When dissociative electron attachment to gas-phase TaCl$_{2}$(NH$_{2}$) producing TaCl$_{2}$⁻ and NH$_{2}$ is calculated with ωB97M-V//ωB97X-D3(BJ) (remark: not checked against measurements; a ground state's spin is unsure; spin-contaminated), the 0 K thermochemical limit for the reaction is 2.87 eV.

We ran r2SCAN-D4//ωB97X-D3(BJ) on the electron-induced heterolytic cleavage InCl$_{2}$(OH) → InCl(OH)⁺ + Cl⁻ in the gas phase (remark: not checked against measurements) and found that its 0 K thermochemical limit for the reaction is 8.10 eV.